First-principles data

We ran r2SCAN+rVV10 on a surface Ga atom (bonded to 3 As, and to Cl of the adsorbate; 0.3 Å below the adsorbate-free surface's top heavy atom) beside the adsorbed product of the step TiCl4 → TiCl3* + Cl* on bare GaAs(110) (coverage 0.74 per nm²) (remark: the product may have lower forms) and found that its shortest Ga-As bond distance is 2.42 Å, its d_max(Ga–As) is 2.59 Å and its bond length between surface Ga and adsorbate Cl is 2.19 Å.